DFT results

bare monoclinic HfO2(001), Cl atom (bonded to Hf, and to Hf of the surface; one of 2 alike) of intact adsorbed HfCl4, coverage 0.95 per nm²
functional: r2SCAN+rVV10
remark: the surface is metastable, as it has a lower form; partly dissociated, with a bond stretched by over 18%; a bond of the surface opens
r(Cl-Hf): 2.58 Å
Cl–Hf bond length to the surface: 2.57 Å
vertical position with respect to the top non-H surface atom prior to adsorption: 1.9 Å